Simulation summary

Formula, Space group, Functional, Maximum magnetic moment on an individual atom [μ_B], Saturation magnetic polarisation Js [T], Absolute spin polarisation at the Fermi level [%], Energy of the lowest non-ferromagnetic order relative to the ferromagnetic state [meV per magnetic atom]
RbRuO2, I-42d, r²SCAN, 1.26, 0.00, 0.0, -100